First-principles data

Within OFR2, MgHgZn2Se2S2 (space group Cm, #8) is found to have an energy relative to the composition-weighted average of MgHgZn2Se4 and MgHgZn2S4 in their Cm forms of 0.516 meV/atom.